First-principles data

compound	symmetry	case	theory	result
Ag₂CdS₄	I4₁/a	-	r2SCAN meta-GGA	density 5.367 g cm⁻³; mean NN distance 2.428 Å; cell parameter a 6.806 Å; unit cell dimension c 12.19 Å; mean S-site bond distance (CN = 2) 2.390 Å
ZnSnP2	P-4m2	+2% biaxial strain in the (001) plane	vdW-DF3-opt1	strain energy Es 5.873 meV/atom; average in-plane stress (tensile positive) 2.070 GPa
In₃P₂As	I-4m2	-	MACE-MPA-0 (machine-learned potential)	C44 35.62 GPa; Poisson's ratio (Hill) 0.320; empirical Vickers hardness estimate 3.948 GPa; polycrystalline longitudinal sound velocity 4.524 km s⁻¹; polycrystalline transverse sound velocity 2.328 km s⁻¹; Debye temperature derived from elastic moduli 256.8 K
ZrSn₂Te₆	P-31m	-	optB88-vdW	electronic density of states near the Fermi level (within about 0.2 eV) 0.928 states/eV per atom